First-principles data

Calculations on Pb2Zn2SSe3 (space group R3m) (on the lattice of Hg2Zn2SSe3) with LDA+U yield a theoretical band gap of 0.3 eV.

With MACE-MPA-0 (machine-learned potential), we obtain for perovskite YRuO3 (+2.4% biaxial strain in the (010) plane) (remark: without LO-TO splitting) a top optical phonon of 535 cm-1.

With DFT (r2SCAN), we obtain for BaAgAuF6 (space group C2) (+2.25% shear strain between [001] and [010]) a theoretical band gap of 0.7 eV.

Calculations on Mg2HgZn5Te8 (space group P3m1) with DFT (r2SCAN) yield a mean electron mass of 0.11 m_e.